Computed values

bare Ir(111), C atom (bonded to H and 2 C, and to 2 Ir of the surface) of intact adsorbed (1,3-cyclohexadiene)(methylcyclopentadienyl)iridium, coverage 0.98 per nm² by r²SCAN+rVV10 (remark: partly dissociated, with a bond stretched by over 18%) -> bonded C–H distance 1.18 angstrom, shortest C–C bond 1.44 angstrom, longest C–C bond 1.49 angstrom, shortest C(adsorbate)–Ir(surface) bond length 2.19 angstrom, C-Ir bond length to surface (max) 2.28 angstrom, Δz above the uppermost heavy atom of the adsorbate-free surface 1.9 angstrom
dried amorphous SiO2 substrate with exposed, strained silicon sites and 1.4 × 10¹⁴ free OH groups per cm², C atom (in C3H9HfO3; bonded to 3 H and O; C-O 1.45 Å) of reacted Hf(OMe)4 (split into C3H9HfO3 (on O and Si) and CH3O (on Si)), coverage 0.69 per nm² by r²SCAN+rVV10 (remark: one small patch, and a learned potential made the glass; the surface is metastable, as it has a lower form; other products may be lower) -> bonded C–H distance 1.09 angstrom, Δz above the uppermost heavy atom of the adsorbate-free surface 1.2 angstrom